Calculated properties

Ag8Ge4TeSe4S7 [P1]
functional: DFT-r2SCAN
largest principal effective mass of holes: 2.19 m_0
separation ΔE between the top valence band and the next lower band at the hole band edge: 0.17 eV
minimum splitting between the top two valence bands near the VBM: 0.02 eV
energy separation between the VBM and the opposite-spin valence band edge: 0.00 eV

Sr3In2O6 [I4/mmm]
functional: a calculation of effective masses (r2SCAN on HSE06's structure, without spin-orbit coupling)
remark: or more
largest principal effective mass of holes: 50 m_0

AgZn$_2$InTe$_4$ [I$\bar{4}$2m, no. 121]
functional: r2SCAN+rVV10
largest principal effective mass of holes: 0.54 m_0
separation ΔE between the top valence band and the next lower band at the hole band edge: 0.00 eV
minimum splitting between the top two valence bands near the VBM: 0.00 eV
energy separation between the VBM and the opposite-spin valence band edge: 0.00 eV

chalcopyrite-type ZnGeP$_2$
functional: DFT-r2SCAN
largest principal effective mass of holes: 0.40 m_0
separation ΔE between the top valence band and the next lower band at the hole band edge: 0.08 eV
minimum splitting between the top two valence bands near the VBM: 0.01 eV
energy separation between the VBM and the opposite-spin valence band edge: 0.00 eV
measured: hole mass = 0.5 m_e (260 to 430 K, transport)